aqueous Si–O hydrolysis (cluster: Si(OH)3-OSi(OSiH3)3, model for: SiO2, reagent: H2O, assisting species: H3PO4), associative pathway, 3 additional explicit waters, etchant concentration 1 mol/L by ωB97M-V/SMD//B3LYP-D4 (remark: this method missed its lab check) => Gibbs free energy barrier at 25 °C (largest rise from the reactants or any preceding minimum) 68.1 kJ mol⁻¹, decadic logarithm of the Eyring–Polanyi rate per bond in s⁻¹ at 25 °C with etchant at 1 mol dm⁻³ 0.9, log10 of the bimolecular Eyring rate constant per bond (L mol⁻¹ s⁻¹, 25 °C, dilute limit) 0.9
the aqueous oxidation of the Si-H bond of Si(SiH3)2(OH)-H (a cluster model of silicon) by H2O2 with NH3, 3 further explicit waters, etchant at 1 mol/L, its parts already together, multistep oxidation by LC-ωPBE-D3(BJ)/SMD//B3LYP-D4 (remark: this method missed its lab check) => Gibbs free energy barrier at 25 °C (largest rise from the reactants or any preceding minimum) 121.0 kJ mol⁻¹, decadic logarithm of the Eyring–Polanyi rate per bond in s⁻¹ at 25 °C with the pre-formed etchant complex at 1 mol dm⁻³ -8.4
Cd-S bond oxidation in an aqueous medium with Br2 as the oxidizing agent (CdS represented by a Cd(OH)(H2O)2-SH cluster), 3 more waters included explicitly, 1 mol dm⁻³ etchant, oxidation proceeds stepwise by r2SCAN-D4/SMD//B3LYP-D4 (remark: this method missed its lab check; the metal has fewer neighbors than in many solids, so may react far more easily than its film; the metal may hold too few waters; ωB97M-V's barriers on metals are below measured ones) => Gibbs free energy barrier at 25 °C (largest rise from the reactants or any preceding minimum) 41.5 kJ mol⁻¹, decadic logarithm of the Eyring–Polanyi rate per bond in s⁻¹ at 25 °C with etchant at 1 mol dm⁻³ 5.5
the aqueous cleavage of the Ge-O bond of GeH(SiH3)2-OH (a cluster model of SiGe) by OH⁻, 3 further explicit waters, etchant at 1 mol/L, associative path by LC-ωPBE-D3(BJ)/SMD//B3LYP-D4 (remark: this method missed its lab check) => Gibbs free energy barrier at 25 °C (largest rise from the reactants or any preceding minimum) 41.8 kJ mol⁻¹, decadic logarithm of the Eyring–Polanyi rate per bond in s⁻¹ at 25 °C with etchant at 1 mol dm⁻³ 5.5
the aqueous cleavage of the Si-O bond of SiF3-OSiH3 (a cluster model of SiO2) by HF, no further explicit waters, etchant at 1 mol/L, associative path by ωB97M-V/C-PCM//B3LYP-D4 (remark: this method missed its lab check) => Gibbs free energy barrier at 25 °C (largest rise from the reactants or any preceding minimum) 105.7 kJ mol⁻¹, decadic logarithm of the Eyring–Polanyi rate per bond in s⁻¹ at 25 °C with etchant at 1 mol dm⁻³ -5.7
Si-Ge hydrolysis step in acidic wet etching of SiGe (modeled by the Si(GeH3)2(OH)-GeH3 cluster) with aqueous H3O⁺, 3 additional explicit water molecules, 1 M etchant, direct pathway without adduct formation by ωB97M-V/C-PCM//B3LYP-D4 (remark: this method missed its lab check; probably too high, as the hydronium must stay beside the bond; ωB97M-V's barriers for Ge and SiGe are far above those from measured etch rates) => Gibbs free energy barrier at 25 °C (largest rise from the reactants or any preceding minimum) 165.8 kJ mol⁻¹, decadic logarithm of the Eyring–Polanyi rate per bond in s⁻¹ at 25 °C with etchant at 1 mol dm⁻³ -16.3
Si(OSiH3)(OH)2–OSiH3 + H2O (aqueous Si–O cleavage, SiO2 cluster model), pure water, 2 explicit water molecules added, via the associative pathway by PBE0-D3(BJ)/SMD//B3LYP-D4 (remark: this method missed its lab check) => Gibbs free energy barrier at 25 °C (largest rise from the reactants or any preceding minimum) 86.5 kJ mol⁻¹, base-10 logarithm of the per-bond Eyring rate (s⁻¹) in neat water at 25 °C -2.4
aqueous scission of the Si-Si bond in SiH2-Si by water, assisted by H3PO4, on the edge of a 10-atom silicon cage terminated with H, a cluster model of Si (100), 3 extra explicit H2O, [etchant] = 1 M, direct, adduct-free alternative to the lowest pathway found by ωB97M-V/SMD//B3LYP-D4 (remark: this method missed its lab check) => Gibbs free energy barrier at 25 °C (largest rise from the reactants or any preceding minimum) 130.4 kJ mol⁻¹
the aqueous oxidation of the Si-Ge bond of SiH(GeH3)(OH)-GeH3 (a cluster model of SiGe) by H2SO5, 3 further explicit waters, etchant at 1 mol/L, its parts already together, multistep oxidation by PBE0-D3(BJ)/SMD//B3LYP-D4 (remark: this method missed its lab check; ωB97M-V's barriers for Ge and SiGe are far above those from measured etch rates) => Gibbs free energy barrier at 25 °C (largest rise from the reactants or any preceding minimum) 78.2 kJ mol⁻¹, decadic logarithm of the Eyring–Polanyi rate per bond in s⁻¹ at 25 °C with the pre-formed etchant complex at 1 mol dm⁻³ -0.9
the aqueous cleavage of the Si-N bond of SiF3-N(CH3)SiH3 (a cluster model of SiCN) by water (helped by H3PO4), 3 further explicit waters, etchant at 1 mol/L, an alternative to the lowest path found, associative path by PBE0-D3(BJ)/SMD//B3LYP-D4 (remark: this method missed its lab check; rough, as a constrained structure stands in for a saddle; ωB97M-V's Si-N barriers are far below those from measured etch rates) => Gibbs free energy barrier at 25 °C (largest rise from the reactants or any preceding minimum) 48.9 kJ mol⁻¹
hydrolysis of the Si–N bond in the silicon nitride cluster model SiF3-N(SiH3)2 by water in aqueous solution, associative mechanism in pure water, 2 extra explicit H2O, alternative to the lowest-energy path found by PBE0-D3(BJ)/SMD//B3LYP-D4 (remark: this method missed its lab check; ωB97M-V's Si-N barriers are far below those from measured etch rates) => Gibbs free energy barrier at 25 °C (largest rise from the reactants or any preceding minimum) 47.1 kJ mol⁻¹
In-N bond-breaking step in wet etching by aqueous HF2⁻ (with InN in alkali modeled as the [In(OH)3-NH2]⁻ cluster), alternative path (not the lowest found) with the incoming ligand adding to the metal first, 3 extra explicit waters, 1 M etchant by ωB97M-V/SMD//B3LYP-D4 (remark: this method missed its lab check; continuum solvation is poor at so high a charge; the metal has fewer neighbors than in many solids, so may react far more easily than its film; the metal may hold too few waters; ωB97M-V's barriers on metals are below measured ones) => Gibbs free energy barrier at 25 °C (largest rise from the reactants or any preceding minimum) 39.6 kJ mol⁻¹